{"formula": "Y2Co2Cu", "sg": "C2/c", "xc": "r²SCAN", "unscreened plasma frequency [eV]": 2.53, "root-mean-square Fermi velocity [×10⁵ m/s]": 2.97, "ρλ [×10⁻¹⁶ Ω m²]": 24.3, "lowest plasma frequency ωp [eV]": 2.01, "plasma frequency along the direction where it is highest [eV]": 2.78, "electrical resistivity times electron mean free path (ρ·λ) for transport along the best axis [×10⁻¹⁶ Ω m²]": 20.3}
{"formula": "monoclinic TaTi2C2", "sg": "C2/c", "xc": "r²SCAN", "unscreened plasma frequency [eV]": 3.98, "root-mean-square Fermi velocity [×10⁵ m/s]": 4.36, "ρλ [×10⁻¹⁶ Ω m²]": 14.1, "lowest plasma frequency ωp [eV]": 3.19, "plasma frequency along the direction where it is highest [eV]": 4.64, "electrical resistivity times electron mean free path (ρ·λ) for transport along the best axis [×10⁻¹⁶ Ω m²]": 10.9}